{"compound": "adsorbed OH layer on the Si-terminated (021) surface of C49-phase TiSi2 (lattice constants a < c < b)", "system": "in-plane cell area 1.36 nm²", "method": "rev-vdW-DF2", "remark": "the surface itself rearranges; lies above a mixture of thinner and denser layers in rev-vdW-DF2", "surface work function at 14.7 adsorbates/nm² [eV]": 3.51, "q_Bader per adsorbate (average, 14.7 nm⁻²) [e]": -0.80}
{"compound": "cubic Y2O3", "space_group": "Ia-3", "system": "B on Y's site, on the 8a site with 6 O neighbours at a mean 2.28 Å", "method": "r2SCAN with HSE06 band edges + a polaron self-interaction correction", "remark": "such peaks were too low in GaN", "free-to-bound emission peak (radiative electron capture, initial q = +1) [eV]": 3.16}
{"compound": "one Mg atom on free-standing pristine monolayer 1H-MoSe2", "method": "RPBE on r2SCAN+rVV10 geometries", "remark": "the same calculation in r2SCAN+rVV10 missed its lab check; the saddle is unconfirmed", "transition-state energy for penetration relative to the free atom [eV]": 3.69}
{"compound": "[Co(C3H4N2)(H2O)5]3+ (solvent: water)", "system": "octahedral, quintet, ligand bound by 1 ring N, protonated at ring N; ligand, in any protonation state: imidazole", "method": "ωB97M-V/SMD//B3LYP-D4 with no outer waters", "remark": "a ligand is largely a radical, so the oxidation state is only formal; a species may have a lower form", "Wiberg bond order of the Co–N(ring) bond": 0.17, "Wiberg bond index (WBI) of the Co–water bond": 0.16}
{"compound": "bond scission in CHNH* yielding HCN* + H* on hexagonal MoSi2(10-11) terminated by Si atoms", "method": "RPBE//rev-vdW-DF2", "remark": "not checked against measurements", "energy change of the surface reaction, each species adsorbed on its own [eV]": 0.17}
{"compound": "antipolar Hf0.5Zr0.5O2 (orthorhombic, Pbca, No. 61) with cation-site occupancies of 6.25% La and 3.12% Ge and a compensating O-site vacancy fraction of 1.56%", "system": "no applied stress, one SQS realization with cell contents Zr15Hf14La2GeO63", "method": "DFT-LDA", "remark": "not checked against measurements", "ΔE vs. Pca2_1 [meV per formula unit]": -14.3}
{"compound": "a-InGaZnO4 model prepared by cooling at 270 K/ps", "system": "O atom (bonded to 1 In, 1 Ga and 1 Zn at 1.80 to 2.10 Å), quenched sample no. 8, free of defects", "method": "HSE06 on r2SCAN geometries", "remark": "such values missed their lab check; a learned potential made the glass", "¹⁷O quadrupole coupling constant (C_Q) [MHz]": 6.27}
{"compound": "gaseous nBuSH", "system": "name: 1-butanethiol", "method": "r2SCAN-D4//ωB97X-D3(BJ)", "remark": "not checked against measurements; the ion is at best metastable", "adiabatic electron affinity (AEA) with the anion as a loose complex of fragments [eV]": -0.38, "vertical detachment energy (VDE) of the anion as a loosely bound fragment complex [eV]": 2.35}
{"compound": "amorphous SiO2 with 4.1 OH per nm²", "system": "dichlorobis(cyclopentadienyl)hafnium adsorbed on a full inhibitor layer of acetic acid (bound by AcOH + OH* → C2H3O2* + H2O; 3.4 per nm²), less one molecule per cell,, 1.45 nm² cell", "method": "transition-state theory on rev-vdW-DF2//r2SCAN+rVV10", "remark": "not checked against measurements; one patch of a glass that a learned potential made; the slab has a lower form; with estimated vibrations", "Arrhenius activation energy of molecular desorption at 250 °C [eV]": 0.77, "base-10 logarithm of the rate constant for desorption of the intact molecule in s⁻¹ at 150 °C": 8.4, "base-10 logarithm of the rate constant for desorption of the intact molecule in s⁻¹ at 250 °C": 10.2, "base-10 logarithm of the rate constant for desorption of the intact molecule in s⁻¹ at 350 °C": 11.4}
{"compound": "aluminum nitride", "space_group": "P63mc", "system": "ordered substitutional alloy with P occupying 1/8 of the N sites, wurtzite phase, neutral Al8N7P cell with P3m1 symmetry", "method": "r²SCAN", "average cell edge a reduced to the host unit cell [Å]": 3.204, "mean c lattice constant per host cell [Å]": 5.122, "misfit volume per P solute atom with respect to the pure host [Å3]": 16.0}
{"compound": "gaseous WF2Cl2", "system": "name: dichlorodifluorotungsten", "method": "ωB97M-V//ωB97X-D3(BJ)", "W-centred 5d character of the orbital holding the additional electron in the structurally relaxed anion [%]": 76, "Cl-centred 3p character of the orbital holding the additional electron in the structurally relaxed anion [%]": 17, "W-centred 6s character of the orbital holding the additional electron in the structurally relaxed anion [%]": 5, "root-mean-square (RMS) radius of the orbital occupied by the extra electron in the geometry-optimized anion [Å]": 1.6}
{"compound": "chlorinated m-HfO2(-111) (2.3 terminal Cl/nm², 6.9 bridging Cl/nm²)", "system": "HfCl4 adsorbed, A = 1.31 nm² per cell", "method": "transition-state theory on HSE06-D3(BJ)//r2SCAN+rVV10", "remark": "not checked against measurements; includes the strain of a crowded layer", "Arrhenius activation energy of molecular desorption at 250 °C [eV]": 0.66, "base-10 logarithm of the rate constant for desorption of the intact molecule in s⁻¹ at 150 °C": 8.4, "base-10 logarithm of the rate constant for desorption of the intact molecule in s⁻¹ at 250 °C": 9.9, "base-10 logarithm of the rate constant for desorption of the intact molecule in s⁻¹ at 350 °C": 10.9, "base-10 logarithm of the rate constant for desorption of the intact molecule in s⁻¹ at 450 °C": 11.6}